Q: What does rev-vdW-DF2 give for tetrakis(dimethylamido)hafnium adsorbed on bare Ru(0001) (molecularly adsorbed at 0.99 per nm²)?
A: The shortest bond length between an Hf atom of the adsorbate and an Ru atom of the surface is 2.87 Å.